We ran r2SCAN+D4 on Mg2Cd2SeS3 in P1 (remark: doubtful: it includes the strain energy of another functional's geometry) and found that its alloy formation enthalpy from the Pc parent compounds MgCdSe2 and MgCdS2 is 11.76 meV/atom.